Calculated properties

MoSi2 (I4/mmm), Ru on Mo's site, rich limits set by the pure elements or spontaneous vacancies, ignoring other compounds
functional: RPBE on r2SCAN geometries
remark: not checked against measurements; may not be converged with the cell's size
E_sol(Ru), Mo-rich, μ_Ru = E_bulk(Ru): 0.53 eV
E_sol(Ru), Si-rich, μ_Ru = E_bulk(Ru): -0.85 eV

extra Bi atom in fluorosilicate glass (SiOF) with 7% F, charge state +1, EF at midgap, averaged over the lowest-energy site of each cell
functional: DFT-r2SCAN
remark: not checked against measurements; the glass is a bond-switching model
dissolution energy relative to bulk Bi: 2.62 eV
formation energy with μ_Bi set to the energy of an isolated Bi atom: 0.34 eV

Si46N32C26H28 model of a-SiCN:H at 21 at% H, one H2 molecule, most stable location in one simulation box, center-to-nearest-atom distance in undisturbed glass: 2.34 Å, shortest H···H contact: 2.17 Å
functional: r2SCAN+rVV10
remark: not checked against measurements; the glass is a bond-switching model; for the intact gas, which may also react with the glass
solution energy E_sol (gas-phase reference, negative = bound): -0.09 eV
zero-point correction to the dissolution energy: 0.08 eV

nickel monoaluminide (Pm-3m, No. 221), Ge atom occupying an Al lattice site
functional: DFT-r2SCAN
remark: not checked against measurements
defect formation energy of dissolved Ge, chemical potentials fixed by bulk Ge and bulk Al: 1.17 eV

one excess Ga atom in hydrogenated a-SiCN at 21 at.% H, charge state +2, EF at midgap, averaged over the lowest-energy site of each cell
functional: PBEsol on r2SCAN geometries
remark: not checked against measurements; the glass is a bond-switching model; the guest binds to a flaw of the glass in some cells; the glass settled further in some cells
dissolution energy relative to bulk Ga: 1.48 eV
formation energy with μ_Ga set to the energy of an isolated Ga atom: -1.59 eV

copper dialuminide (I4/mcm, No. 140), phosphorus trapped by the copper vacancy, P coordinated by 2 Cu and 8 Al, vacancy formation energy included, P referenced to P2 gas and removed Cu to elemental Cu
functional: RPBE on rescaled r2SCAN geometries
remark: not checked against measurements
heat of solution without zero-point correction: 0.11 eV
dissolution energy with r2SCAN zero-point correction: 0.12 eV

amorphous GeO2 with one added Al atom, charge state +3, EF at midgap, averaged over the lowest-energy site of each cell
functional: DD-PBE0 on r2SCAN geometries
remark: not checked against measurements; a learned potential made the glass
formation energy with μ_Al set to the energy of an isolated Al atom: -6.81 eV

amorphous Si4O5N2 with one added Al atom, charge state +2, EF at midgap, averaged over the lowest-energy site of each cell
functional: DD-PBE0 on r2SCAN geometries
remark: not checked against measurements; a learned potential made the glass; charge or spin leaves the guest in some cells
formation energy with μ_Al set to the energy of an isolated Al atom: -1.46 eV